{"compound": "KNaLiNiO2", "space_group": "No. 119", "method": "r2SCAN", "remark": "without LO-TO splitting", "maximum zone-center phonon frequency (no LO-TO splitting) [cm⁻¹]": 658}
{"compound": "Ni3AgSn2Bi", "space_group": "No. 8", "method": "r2SCAN", "DOS within ~0.2 eV of EF [states/eV per atom]": 0.505}
{"compound": "InB3N4", "space_group": "No. 38", "method": "GFN1-xTB (tight binding)", "remark": "doubtful: it relaxed to a cell whose proportions differ from the given one's by over 8%", "shear modulus (VRH average) [GPa]": 45.73, "Hill-averaged Young's modulus [GPa]": 117.5, "ν_VRH": 0.285, "polycrystalline longitudinal sound velocity [km s⁻¹]": 6.553, "polycrystalline shear wave velocity [km s⁻¹]": 3.595, "Debye temperature from elastic constants [K]": 522.3}
{"compound": "MgZn3STe3", "space_group": "No. 38", "system": "+2% uniaxial strain along [100]", "method": "evGW0@r2SCAN", "computed direct band gap [eV]": 1.784}
{"compound": "ThSF2", "space_group": "Pmmn", "method": "DD-r2SCANH", "computed direct band gap [eV]": 4.576}
{"compound": "Fe5Pt4Ni4", "space_group": "No. 87", "system": "at 8 GPa", "method": "PBEsol", "net spin moment [μB/atom]": 1.3}
{"compound": "ZnGa2SnN4", "space_group": "No. 6", "method": "r2SCAN", "CBM effective mass [m_0]": 0.11}
{"compound": "Ag3In4", "space_group": "No. 12", "method": "SevenNet-0 (machine-learned potential)", "lowest ω_opt(Γ) (< 0 if imaginary) [cm⁻¹]": 42.29}
{"compound": "CuAg4", "space_group": "No. 71", "method": "optPBE-vdW", "DOS within ~0.2 eV of EF [states/eV per atom]": 0.269}
{"compound": "Hf5W4", "space_group": "I4/mmm", "method": "PBEsol", "DOS within ~0.2 eV of EF [states/eV per atom]": 1.143}
{"compound": "Nb2WCo5", "space_group": "Imm2", "method": "r2SCAN", "cell volume per atom [Å^3/atom]": 13}
{"compound": "AuSnSb", "space_group": "P-43m", "method": "PET-MAD-S 1.6 (machine-learned potential)", "cell volume per atom [Å^3/atom]": 26}
{"compound": "CaLaFe4Si4", "space_group": "P4/mmm", "system": "on the lattice of CaLaFe4Ge4", "method": "r2SCAN", "bulk modulus [GPa]": 50}
{"compound": "Fe4Co4PtNi", "space_group": "No. 38", "system": "at 15 GPa", "method": "WC", "DOS within ~0.2 eV of EF [states/eV per atom]": 1.316, "spin polarization near EF [%]": 3.15, "maximum atom-resolved spin moment [μ_B]": 2.425}
{"compound": "Hf4Pt3Au", "space_group": "No. 6", "method": "r2SCAN+rVV10", "DOS within ~0.2 eV of EF [states/eV per atom]": 0.450}
{"compound": "K2LiAg3V2O8", "space_group": "No. 81", "system": "+1% biaxial strain in the (001) plane", "method": "evGW0@PBEsol", "computed band-gap energy [eV]": 3.5}